We ran DD-PBE0 on HSE06 geometries on the B-S pair (B_{Si}–S_{Si}) in diamond cubic Si (charge 0, spin 1/2, about C3v symmetry, nucleus: Si with 4 Si at 2.35 to 2.38 Å, 3.79 Å from the atom with the most spin, mean of 6 alike) (remark: probably depends on the cell's size; the isotropic part lacks core polarization) and found that its isotropic part of the ²⁹Si hyperfine tensor is -7.87 MHz and its anisotropic part b of the silicon-29 hyperfine interaction (where A∥ = a + 2b) is -0.90 MHz. When the O-vacancy pair (O_{C}–Va_{C}) in 3C-SiC (3C polytype, charge +1, spin 1/2, about Cs symmetry, nucleus: Si with 4 C at 1.88 to 1.91 Å, 3.06 Å from the atom with the most spin, mean of 2 alike) is calculated with HSE06 hybrid DFT (remark: the isotropic part lacks core polarization), the isotropic part of the ²⁹Si hyperfine tensor is -7.91 MHz and the anisotropic part b of the silicon-29 hyperfine interaction (where A∥ = a + 2b) is -1.22 MHz. When the Si-vacancy pair (Si_{N}–Va_{N}) in beta-Si3N4 (P63/m, No. 176) (charge -1, spin 1/2, on the N site with 3 Si at a mean 1.74 Å and the N site with 3 Si at a mean 1.74 Å, about C1 symmetry, nucleus: Si with 3 Si at 2.17 to 2.21 Å, part of the defect, 2.54 Å from the atom with the most spin) is calculated with PBEsol on HSE06 geometries (remark: this charge is never the stable one; the isotropic part lacks core polarization), the isotropic part of the ²⁹Si hyperfine tensor is -140 MHz and the anisotropic part b of the silicon-29 hyperfine interaction (where A∥ = a + 2b) is 3.10 MHz. We ran DD-PBE0 on HSE06 geometries on Y at the Si position in alpha-quartz SiO2 (P3221, No. 154) (charge +1, spin 1, about C1 symmetry, nucleus: Si with 4 O at 1.60 to 1.66 Å, 1.66 Å from the atom with the most spin) (remark: a lower, rearranged state exists; the isotropic part lacks core polarization) and found that its isotropic part of the ²⁹Si hyperfine tensor is 19.7 MHz and its anisotropic part b of the silicon-29 hyperfine interaction (where A∥ = a + 2b) is 0.57 MHz.